[PBEsol on r2SCAN+rVV10 geometries] Be substituting for Al at the 180° domain wall on (11-20) in wurtzite AlN, armchair IDB with a defect of charge -1 per 107 Å² of wall, coherent flat-wall migration (remark: not checked against measurements; uncorrected for its images' field, which can attract the wall): barrier for the wall to step through the defect (easier direction) = 1.790 eV, barrier for the wall to step through the defect (harder direction) = 1.790 eV, highest overall climb for the wall to pass the defect (easier direction) = 1.990 eV, highest overall climb for the wall to pass the defect (harder direction) = 2.002 eV
[rev-vdW-DF2//r2SCAN+rVV10] hydroxylated anatase TiO2(001), with 4.7 terminal OH per nm², reaction O-H* + O-TiCl3* → (O)2TiCl2* + HCl (later ligand exchange; following O-H* + TiCl4 → O-TiCl3* + HCl; the grafted Ti is bonded to one O and one OH of the surface), 1.28 nm² cell (remark: not checked against measurements): reaction energy (to the separated products) = 0.25 eV, reaction energy (to the adsorbed products, before desorption) = 0.04 eV, desorption energy of the gaseous product = 0.21 eV
[transition-state theory on ωB97M-V//r2SCAN+rVV10] amorphous Al₂O₃ with 7.2 OH/nm², reaction C6H6N* + H2O → aniline + OH* at a full inhibitor layer of aniline (bound by aniline + OH* → C6H6N* + H2O; 4.5 per nm²), surface cell area 1.11 nm², p = 10 Pa (remark: r2SCAN+rVV10 missed its lab check on layers' densities and losses; a higher saddle may lie on the way; one patch of a glass that a learned potential made; the slab has a lower form): Arrhenius activation energy of the reaction from the adsorbed state (250 °C) = 1.29 eV, log10 of the rate constant of the reaction from the adsorbed state in s⁻¹ (250 °C) = 0.7, log10 of the reverse rate constant in s⁻¹ (250 °C) = 2.6, log10 of the reaction probability per collision (250 °C) = -8.5
[r²SCAN] interstitial Mg atom in low-density a-SiO₂, charge state 0, ground-state site in each structural model, averaged over models (remark: the glass is a bond-switching model): Bader charge of Mg = 1.77 e, net spin moment = 0 μB
[rev-vdW-DF2] CH₃C(CH₂)CH₃* dissociation to CH₃C(CH)CH₃* + H* at the (10-15) surface of ruthenium: C-H distance in the transition state (breaking bond) = 1.63 Å, magnitude of the transition state's imaginary frequency (rigid slab) = 827 cm-1, net Bader charge on the adsorbate in the transition state = -0.34 e, zero-point correction to the forward barrier = -0.14 eV
[rev-vdW-DF2] As in place of one Co atom 4.1 Å below the Al/Co-terminated CoAl(110) surface: height of As above the clean surface's top atoms = -3.93 Å, displacement of As from the lattice site = 0.21 Å, distance from As to the nearest Al = 2.55 Å, distance from As to the nearest Co = 2.68 Å, Bader charge of As = -1.41 e, largest displacement of a host atom = 0.26 Å
[r2SCAN-D4//ωB97X-D3(BJ)] gas-phase dissociation SiMe3(OCH2CF3) → SiMe2(OCH2CF3) + CH3 (remark: not checked against measurements): bond dissociation energy at 0 K = 3.67 eV
[HSE06 on r2SCAN+rVV10 geometries] polar Pca2₁ phase of ZrO₂ with 6.25 cat.% Gd and compensating vacancies on 1.56% of O sites, (001) thin film, -3% epitaxial strain, one Zr₃₀Gd₂O₆₃ SQS supercell, lowest unconstrained path found for ferroelectric switching of 32 f.u. (remark: not checked against measurements; the path passes a structure below both polar states): switching barrier = 20.7 meV per formula unit
[GGA-PBEsol] w-Al₀.₇₅Sc₀.₂₅N with 12.5% Ti and 4.17% compensating vacancies on the cation sublattice, zero stress, one Al₂₈Sc₁₂Ti₆N₄₈ SQS supercell, coherent switching path through the planar layered-hexagonal structure (remark: the same calculation in r2SCAN+rVV10 missed its lab check; real films switch at far lower fields): intrinsic coercive field from the path's steepest slope (forward) = 4.0 MV/cm, intrinsic coercive field from the path's steepest slope (backward) = 3.8 MV/cm
[RPBE//r2SCAN+rVV10] Si₀.₅Ge₀.₅(100)(2×1)-H with all dimer atoms singly H-terminated, reaction Si-H* + SiH(NMe2)3 → Si-SiH(NMe2)2* + HNMe2 (ligand exchange on a hydrogen-ended surface), in-plane supercell area 1.22 nm² (remark: not checked against measurements; includes a rearrangement after desorption; one random arrangement of the alloy): desorption energy of the gaseous product = -0.81 eV
[DFT-LDA] rutile TiO2, (100) film strained 50% of the way to the lattice of MoO2, space group Pnnm (remark: not checked against measurements): strain energy relative to the stress-free cell = 35.9 meV per formula unit, mean in-plane stress (positive if tensile) = -4.3 GPa, strain imposed on the film's plane through the basal lattice constant (positive if tensile) = 2.89 %, strain imposed on the film's plane through lattice constant c (positive if tensile) = -2.76 %
[a mean-field microkinetic model on optB88-vdW//rev-vdW-DF2 (worse than guessing on published processes)] TiCl₄/SiH₃Cl thermal ALD process for TiSi₂ on Si-terminated C49 TiSi₂(021) (a < c < b setting), doses: 10 Pa for 2 s then 100 Pa for 10 s, with 5 s purges (remark: this model missed its lab check; some by-products' volatility is assumed; saturation is unsure, as dense layers rebuild the surface; no growth of TiSi2; that may be false, as this functional puts deposition too far uphill): net Si growth per cycle (100 °C) = 0.00 atoms/nm², net Ti growth per cycle (100 °C) = 0.00 atoms/nm², net Si growth per cycle (200 °C) = 0.0064 atoms/nm², net Ti growth per cycle (200 °C) = 0.00 atoms/nm²
[HSE06 on r2SCAN geometries] AlAs (space group F-43m), slip by 1/6[11-2] on (111), in the glide set, under 2% tensile biaxial strain in the plane (remark: not checked against measurements): unstable stacking fault energy (relaxed only along the normal) = 1249 mJ/m², fault energy after the whole slip (relaxed only along the normal) = 31.3 mJ/m²
[LAK on r2SCAN geometries] InGaZnO₄ in a low-density amorphous state at 5.53 g/cm³, O atom (bonded to 2 Ga and 1 Zn; 3.50 Å from the defect) at an O vacancy holding two H (charge 0; as two H on metals; the missing O was bonded to 3 In and 1 Ga; nearest metals Ga at 1.9 Å, In at 2.3 Å, In at 2.4 Å, In at 2.8 Å and In at 3.6 Å) (remark: such values missed their lab check; a learned potential made the glass; includes a lasting rearrangement of the glass): quadrupole coupling C_Q of ¹⁷O = 4.52 MHz
[r2SCAN+rVV10] polar orthorhombic (Pca21) Hf0.5Zr0.5O2 with Er on 6.25% of the cation sites and compensating vacancies on 1.56% of the O sites, stress-free, one quasi-random Hf15Zr15Er2O63 cell, uniform polarization reversal through the tetragonal structure (remark: not checked against measurements): switching barrier = 46.0 meV per formula unit, energy of the reversed state relative to the start, with the dopants left in place = 14.6 meV per formula unit, spontaneous polarization (half the charge switched along c) = 49.0 μC/cm²
[B2GP-PLYP-D3(BJ)//ωB97X-D3(BJ)] gas-phase dissociative electron attachment e⁻ + GeMe3(SiCl3) → GeMe3 + SiCl3⁻ (remark: not checked against measurements): thermochemical threshold energy at 0 K = 0.55 eV